Calculations on a Li_Hf center in m-hafnium dioxide (net spin 1 μB at charge 0 and 0 μB at charge -1) with r²SCAN (remark: such values missed their lab check) yield an effective vibrational energy ħΩ of the charge 0 state along the 0/-1 configuration coordinate of 26 meV, a lattice relaxation energy in charge state -1, starting from the relaxed structure of charge state 0 of 1.37 eV, a S (q = -1, from the q = 0 geometry) of 41, an effective vibrational energy ħΩ of the charge -1 state along the 0/-1 configuration coordinate of 29 meV and a luminescence band width at 0 K for capture of an electron by the defect with charge 0 of 0.56 eV. Calculations on interstitial N in β-Si3N4 (P63/m) (net spin 1 μB at charge -2 and 0 μB at charge -3, in a metastable form at charge -2) with HSE06 (remark: one charge is never the lowest (negative U); an unsure charge correction; such values missed their lab check) yield an effective vibrational energy ħΩ of the charge -2 state along the -2/-3 configuration coordinate of 51 meV, a lattice relaxation energy in charge state -3, starting from the relaxed structure of charge state -2 of 0.97 eV, a S (q = -3, from the q = -2 geometry) of 15, an effective vibrational energy ħΩ of the charge -3 state along the -2/-3 configuration coordinate of 56 meV and a luminescence band width at 0 K for capture of an electron by the defect with charge -2 of 0.62 eV. Calculations on Se on O's site in InGaZnO4 (P2/m) (with its cations ordered, on the O site with 1 Ga + 3 In neighbours at a mean 2.15 Å, net spin 0 μB at charge +6 and 1 μB at charge +5, in a metastable form at charge +6) with r²SCAN (remark: it has rearranged away from the named sites; the same atoms are lower as another defect; one charge is never the lowest (negative U); an unsure charge correction; one vibration describes it poorly; one charge would lose its carrier to a band; such values missed their lab check) yield an effective vibrational energy ħΩ of the charge +6 state along the +6/+5 configuration coordinate of 41 meV and an effective vibrational energy ħΩ of the charge +5 state along the +6/+5 configuration coordinate of 24 meV. With HISS, we obtain for a Be_Ga center in gallium(III) nitride (net spin 1 μB at charge 0 and 0 μB at charge -1) (remark: this level is far from its measurements; such values missed their lab check) an effective vibrational energy ħΩ of the charge 0 state along the 0/-1 configuration coordinate of 37 meV, a lattice relaxation energy in charge state -1, starting from the relaxed structure of charge state 0 of 1.29 eV, a S (q = -1, from the q = 0 geometry) of 25, an effective vibrational energy ħΩ of the charge -1 state along the 0/-1 configuration coordinate of 48 meV and a luminescence band width at 0 K for capture of an electron by the defect with charge 0 of 0.45 eV. Calculations on a Co_Zr center in baddeleyite (zirconium oxide) (net spin 5 μB at charge +2 and 4 μB at charge +1) with HSE06 (remark: the same atoms are lower as another defect; the spin is unsure; such values missed their lab check) yield an effective vibrational energy ħΩ of the charge +2 state along the +2/+1 configuration coordinate of 34 meV, a lattice relaxation energy in charge state +1, starting from the relaxed structure of charge state +2 of 1.19 eV, a S (q = +1, from the q = +2 geometry) of 27, an effective vibrational energy ħΩ of the charge +1 state along the +2/+1 configuration coordinate of 38 meV and a luminescence band width at 0 K for capture of an electron by the defect with charge +2 of 0.55 eV. Calculations on a N_i center in beta-gallia (C2/m) (net spin 1 μB at charge +4 and 0 μB at charge +3) with r²SCAN (remark: the same atoms are lower as another defect; one charge would lose its carrier to a band; such values missed their lab check) yield an effective vibrational energy ħΩ of the charge +4 state along the +4/+3 configuration coordinate of 36 meV, a lattice relaxation energy in charge state +3, starting from the relaxed structure of charge state +4 of 1.90 eV, a S (q = +3, from the q = +4 geometry) of 38, an effective vibrational energy ħΩ of the charge +3 state along the +4/+3 configuration coordinate of 46 meV and a luminescence band width at 0 K for capture of an electron by the defect with charge +4 of 0.67 eV. Calculations on H_i–Ga_Si in α-quartz silicon dioxide (net spin 1 μB at charge +1 and 0 μB at charge 0) with HSE06 (remark: such values missed their lab check) yield an effective vibrational energy ħΩ of the charge +1 state along the +1/0 configuration coordinate of 33 meV, a lattice relaxation energy in charge state 0, starting from the relaxed structure of charge state +1 of 1.40 eV, a S (q = 0, from the q = +1 geometry) of 26, an effective vibrational energy ħΩ of the charge 0 state along the +1/0 configuration coordinate of 46 meV and a luminescence band width at 0 K for capture of an electron by the defect with charge +1 of 0.71 eV. With DD-r2SCAN, we obtain for a Ga_Al center in α-aluminium oxide (net spin 1 μB at charge +1 and 0 μB at charge 0) (remark: such values missed their lab check) an effective vibrational energy ħΩ of the charge +1 state along the +1/0 configuration coordinate of 49 meV, a lattice relaxation energy in charge state 0, starting from the relaxed structure of charge state +1 of 1.79 eV, a S (q = 0, from the q = +1 geometry) of 29, an effective vibrational energy ħΩ of the charge 0 state along the +1/0 configuration coordinate of 56 meV and a luminescence band width at 0 K for capture of an electron by the defect with charge +1 of 0.80 eV.